Calculated properties

## Al2B3N3P2 [Cm]
SevenNet-0 (machine-learned potential) results
frequency of the lowest Γ-point optical mode (negative values denote imaginary frequencies): -242.1 cm⁻¹

## HfZr3C2N2 [Cm]
PET-MAD-S 1.6 (machine-learned potential) results
frequency of the lowest Γ-point optical mode (negative values denote imaginary frequencies): 129.9 cm⁻¹

## NbCoTe2, freestanding sheet, -1% biaxial strain in its plane
MACE-MPA-0 (machine-learned potential) results
frequency of the lowest Γ-point optical mode (negative values denote imaginary frequencies): 18.82 cm⁻¹

## CuCoNi [I4mm]
EAM (force field) results
frequency of the lowest Γ-point optical mode (negative values denote imaginary frequencies): 165.9 cm⁻¹

## Zr3Te2S [R32], -0.8% biaxial strain in the (0001) plane
DFT-PBE results
frequency of the lowest Γ-point optical mode (negative values denote imaginary frequencies): 113.5 cm⁻¹

## Al4P3As [R3m]
DFT-PBEsol results
frequency of the lowest Γ-point optical mode (negative values denote imaginary frequencies): 67.26 cm⁻¹

## zinc-blende GaN, -2.4% biaxial strain in the (001) plane
DFT-PBEsol results
frequency of the lowest Γ-point optical mode (negative values denote imaginary frequencies): 544.9 cm⁻¹
mean clamped-ion dielectric constant: 5.822
experiment: unstrained GaN (zinc blende, F-43m): electronic permittivity = 5.35 (single crystal, 300 K)

## Li2LaCd [Fm-3m]
DFT-PBE results
frequency of the lowest Γ-point optical mode (negative values denote imaginary frequencies): 74.45 cm⁻¹

## TeMoS6 [P4/mmm]
PET-MAD-S 1.6 (machine-learned potential) results
frequency of the lowest Γ-point optical mode (negative values denote imaginary frequencies): -198.3 cm⁻¹

## NiBr2, freestanding sheet, on the lattice of NiCl2
PW91+U results
frequency of the lowest Γ-point optical mode (negative values denote imaginary frequencies): 99.09 cm⁻¹

## NiAs-type SnCu
DFT-r2SCAN results
frequency of the lowest Γ-point optical mode (negative values denote imaginary frequencies): 109.1 cm⁻¹

## ZrNbN2 [P-6m2], +1% biaxial strain in the (0001) plane
MACE-MPA-0 (machine-learned potential) results
frequency of the lowest Γ-point optical mode (negative values denote imaginary frequencies): 163.9 cm⁻¹

## GaAl2BN4 [Cm]
PBE+D3(BJ) results
frequency of the lowest Γ-point optical mode (negative values denote imaginary frequencies): 117.8 cm⁻¹

## B32 LiGa
DFT (LDA) results
frequency of the lowest Γ-point optical mode (negative values denote imaginary frequencies): 186.9 cm⁻¹

## GaAl6P7 [R3m]
MACE-MPA-0+D3(BJ) (machine-learned potential) results
frequency of the lowest Γ-point optical mode (negative values denote imaginary frequencies): 49.76 cm⁻¹

## LaScO3 [P3m1], on the lattice of LaYO3
SevenNet-l3i5 (machine-learned potential) results
frequency of the lowest Γ-point optical mode (negative values denote imaginary frequencies): 103.3 cm⁻¹